formula & space group & case & method & remark & result \\
\hline
short-circuited TiN(111)/Hf$_{0.5}$Zr$_{0.5}$O$_2$(001)/TiN(111) capacitor with a polar Pca2_1 film and Ti-terminated electrodes & - & 8 cation planes thick, ordered alloy, rock-salt TiN strained to fit the film, abrupt single-domain model, polarization counted from cubic fluorite, with 1/6 O removed for each outermost cation at its top interface, polarized toward the top interface & r2SCAN+rVV10 & not checked against measurements; a band edge is near the Fermi level in r2SCAN+rVV10, so carriers may spill into the film & out-of-plane polarization at the film center normalized to the bulk value 89 % \\
N/Mo(100) with 10.1 N atoms nm⁻² adsorbed on the originally clean surface & - & reaction 1/2 N2(g) → N(surface), 0.79 nm² surface cell & RPBE//r2SCAN+rVV10 & r2SCAN+rVV10 missed its lab check; a rebuilt layer, which a real surface needn't reach; r2SCAN+rVV10's magnetism here may be an artefact & average reaction energy from zero to this coverage -1.53 eV; average reaction energy from 7.6 per nm² to this coverage -1.26 eV \\
Al(CH$_3$)$_2$ adspecies on the Al termination of Al$_3$Ta(110) & - & - & optB88-vdW//rev-vdW-DF2 & the same calculation in rev-vdW-DF2 missed its lab check & formation energy relative to Al(s), CH$_4$(g) and H$_2$(g) 0.55 eV \\
O/Cu(110) with 5.6 O atoms nm⁻² adsorbed on the originally clean surface & - & reaction H2O(g) → O(surface) + H2(g), 0.72 nm² surface cell & r2SCAN+rVV10 & this method missed its lab check; a rebuilt layer, which a real surface needn't reach & average reaction energy from zero to this coverage 0.29 eV \\
SiI$_2$OH on (110)-oriented tetragonal MoSi$_2$ with a mixed Mo/Si terminating layer & - & - & r2SCAN+rVV10//rev-vdW-DF2 & the same calculation in rev-vdW-DF2 missed its lab check & formation energy w.r.t. H$_2$O(g) + SiH$_4$(g) + HI(g) + H$_2$(g) -4.85 eV \\
the aqueous cleavage of the Ge-Ge bond of GeH(GeH3)(OH)-GeH3 (a cluster model of germanium) by OH⁻ & - & 3 further explicit waters, etchant at 1 mol/L, an alternative to the lowest path found, direct path with no adduct & LC-ωPBE-D3(BJ)/SMD//B3LYP-D4 & this method missed its lab check; ωB97M-V's barriers for Ge and SiGe are far above those from measured etch rates & Δ‡G at 25 °C (greatest increase from the reactants or any preceding local minimum) 89.1 kJ mol⁻¹ \\
Si(001)-(2×1):H surface & - & band of the twist of GeH2 bonded to two Si (mixed with the wag of GeH2 bonded to two Si; one mode per cell) at the reacting site before the step H* + H* → H2(g) (with both atoms from the first of two neighbouring top atoms that aren't dimerised (SiH-H and GeH-H); each site atom also has an outer H), cell area 2.4 nm² & r2SCAN+rVV10 & - & harmonic frequency 573 cm⁻¹; harmonic freq. (deuterated, H → D) 407 cm⁻¹ \\
alpha-SnO & - & Sr-on-Sn substitution, growth conditions chosen to minimise the dopant's formation energy, chemical potentials of -4.01 eV (Sr) and 0 eV (Sn) referenced to the elements & r2SCAN+rVV10 with HSE06 band edges & an unsure finite-size correction; not checked against measurements & defect formation energy of the 0 charge state for E$_F$ at the valence band edge 0.88 eV; defect formation energy at mid-gap 0.88 eV \\
amorphous In-Ga-O (In:Ga = 2:1) containing one interstitial N$_2$ molecule & - & next to a void, where at charge 0 it settles as molecular N$_2$, both N atoms lacking metal bonds, Fermi level at the bottom of the conduction band, N$_2$ gas as the reference state & HISS & a learned potential made the glass; not checked against measurements; without dispersion; one site in one model & energy of formation for charge state 0 1.03 eV \\
diamond-cubic Ge & - & substitutional Cr atom, 1 × 10^20 defects per cm^3, each with charge -1 and 3 unpaired electrons, no phonon scattering by free carriers & HSE06 (partly with r2SCAN force constants) + T-matrix and Boltzmann transport & the same calculation in r2SCAN missed its lab check on dopants that give free carriers; leaves out scattering by the defect's spin or reorientation; from a small supercell, whose images affect the defect strongly & thermal conductivity (lattice part, 200 K) 25.6 W/(m·K); thermal conductivity (lattice part, 400 K) 17.4 W/(m·K); thermal conductivity (lattice part, 600 K) 13.3 W/(m·K) \\
aqueous-phase Si–F scission of Si(OH)$_2$F-F by the OH⁻ ion & - & 3 extra explicit H2O, [etchant] = 1 M, associative pathway & ωB97M-V/SMD//B3LYP-D4 & this method missed its lab check & reactant complex (RC) electronic energy relative to infinitely separated reactants -111.8 kJ mol⁻¹; E$_{elec}$ rel. to isolated reactants (TS1, Si-O formation/H transfer) -59.0 kJ mol⁻¹; electronic energy of the adduct intermediate relative to the separated reactants -139.2 kJ mol⁻¹; second-step (Si–F bond scission) transition-state electronic energy relative to the reactants at infinite separation -112.5 kJ mol⁻¹; product complex (PC) electronic energy relative to infinitely separated reactants -126.0 kJ mol⁻¹ \\
low-density amorphous InGaZnO$_4$ (5.24 g/cm³) & - & Ga atom (neighbours O at 1.90, 1.92, 2.04 and 2.05 Å; H at 1.55 Å; nearest metal In at 2.93 Å; 1.55 Å from the defect) at interstitial H (charge -1; as H on metal; nearest metals Ga at 1.5 Å, Zn at 2.7 Å, Ga at 2.8 Å, Ga at 3.0 Å and In at 3.0 Å) & HSE06 on r2SCAN geometries & such values missed their lab check; a learned potential made the glass; usually not the lowest form at this charge & gallium-71 quadrupolar coupling C_Q -40.2 MHz; η (EFG) 0.35 \\
thermal ALD of NiSi on Ni/Si-terminated NiSi(111) using Ni(acac)2 followed by SiH$_3$CH$_3$ & - & doses: 10 Pa for 2 s then 100 Pa for 10 s, with 5 s purges, acac: acetylacetonate & a mean-field microkinetic model on rev-vdW-DF2 (worse than guessing on published processes) & this model missed its lab check; growth from the precursor alone may be false; the model has no sink for the precursor's carbon, so any that stays limits growth; saturation is unsure, as dense layers rebuild the surface; no growth of NiSi, with solid SiO2 favoured; that may be false, as this functional puts deposition too far uphill; not yet steady & net per-cycle Ni growth at 100 °C 0.00 atoms/nm²; net per-cycle Si growth at 100 °C 0.00 atoms/nm² \\
gas-phase dissociative electron attachment e⁻ + HfH(vinyl)3 → Hf(vinyl)3⁻ + H & - & - & B2GP-PLYP-D3(BJ)//ωB97X-D3(BJ) & not checked against measurements & thermochemical threshold at 0 K 2.88 eV \\
HfO$_2$ & Pca2$_1$ & N-on-O substitution adjacent to a H interstitial, charge-state-specific ground-state geometry & HSE06 hybrid DFT & not checked against measurements & thermodynamic transition level ε(+2/0) relative to the valence band maximum at a hydrostatic volumetric strain of -1.5% 1.494 eV; thermodynamic transition level ε(+2/0) relative to the valence band maximum at a hydrostatic volumetric strain of +1.5% 1.584 eV; CTL (+2/0) referenced to the valence band edge, -2% in-plane biaxial strain on (001) 1.468 eV; CTL (+2/0) referenced to the valence band edge, +2% in-plane biaxial strain on (001) 1.604 eV; ε(+2/0) − E$_{VBM}$ under [100] uniaxial stress at -1% strain 1.531 eV; ε(+2/0) − E$_{VBM}$ under [100] uniaxial stress at +1% strain 1.545 eV \\
the gas-phase reaction HfCpCl3 + cyclo[OSiH2OSiH2OSiH2] → Hf(OSiH2OSiH2OSiH2Cl)CpCl2 & - & second reactant: a molecular model of a siloxane ring of three Si; surface modeled: silica & PW6B95-D3(BJ)//ωB97X-D3(BJ) & not checked against measurements & heat of reaction ΔH at 298 K -22.4 kJ mol⁻¹ \\
amorphous oxide with a metal composition of In:Ga:Zn = 1:3:2 & - & Zn atom (bonded to 5 O; to 4 O without the defect; 2.76 Å from the defect) at interstitial H (charge -1; as a hydroxyl; nearest metals Zn at 2.4 Å, Zn at 2.5 Å, Ga at 2.5 Å, Zn at 2.8 Å and In at 3.1 Å) & HSE06 on r2SCAN geometries & such values missed their lab check; a learned potential made the glass; metals trap two of the electrons, and in HSE06 such forms are almost never as stable as charge +1; includes a lasting rearrangement of the glass; the sign means little, as η is near 1 & ⁶⁷Zn quadrupolar coupling constant C_Q 20.4 MHz \\
an adlayer of atomic F on Pt(111) & - & 1.29 nm² cell & rev-vdW-DF2 & at best metastable in rev-vdW-DF2; may be far too high, as forms that rebuild the surface were set aside & work function Φ at 19.4 nm⁻² 9.12 eV; mean net charge per adsorbate from Bader analysis, coverage 19.4 per nm² -0.41 e \\
Nb & Im$\bar{3}$m & B$_{\mathrm{i}}$ migration, path: the lowest for long-range travel & DFT (PBEsol) & this method makes the host too soft in shear; an unconfirmed saddle; this method missed its lab check & dE_m/dε for in-plane biaxial strain, (110) plane (ε > 0 in tension, min. over orientations) -51 meV/%; rate of change of the diffusion barrier with equibiaxial tensile strain in the (110) plane, highest value over orientations 96 meV/%; smallest signed change in migration barrier per unit tensile strain over all orientations, uniaxial stress along [100] -54 meV/%; largest (most positive) strain coefficient of the migration energy among orientations, under uniaxial tension along [100] 104 meV/% \\
Σ7 (321)[-111] symmetric tilt grain boundary in rock-salt TaC & - & - & PBEsol + spin-orbit coupling + Landauer transport & the same calculation in r2SCAN missed its lab check on pure metals' clean boundaries & resistance-area product 1.43 fΩ m²; mean probability of electron backscattering at the interface 61.0 %; area-normalized Landauer conductance 0.4272 ×10¹⁵ S/m² \\
gaseous P(iPr)Cl2⁻ & - & doublet, anion of: dichloro(isopropyl)phosphine & ωB97X-D3(BJ) & - & centre-to-ligand P–C distance 1.871 Å; shortest P–Cl bond length (central atom to ligand) 2.325 Å; longest P–Cl distance from the central atom to a ligand 2.429 Å; smallest ∠(C–P–Cl) 89 degrees; widest angle at phosphorus between P–C and P–Cl bonds 92 degrees; Cl-P-Cl bond angle 157 degrees \\
monoclinic (P21/c) Hf0.5Zr0.5O2 with In on 12.5% of the cation sites and Ta on 12.5% of the cation sites & - & stress-free, one quasi-random Hf12Zr12In4Ta4O64 cell & HSE06 hybrid DFT & not checked against measurements & mean electronic dielectric constant 4.43 \\
neopentane adsorbed on α-cristobalite SiO2(101) with 4.9 single silanols per nm² & - & coverage 0.61 × 10¹⁴ cm⁻², molecular state & RPBE-D3//r2SCAN+rVV10 & the same calculation in r2SCAN+rVV10 missed its lab check & E$_{ads}$ (negative for stable adsorption) -0.33 eV \\
bcc Mo(110) / Pnma Ru2Si(010) junction & - & stacking from bottom to top, 11:2 coincidence cell, strain ≤ 0.4%, close-packed rows rotated by 6° from one crystal to the next & r2SCAN meta-GGA & this method missed its lab check; an idealized interface; it has moments that may be an artifact & interfacial work of adhesion, Ru$_2$Si overlayer on Mo 4.50 J/m² \\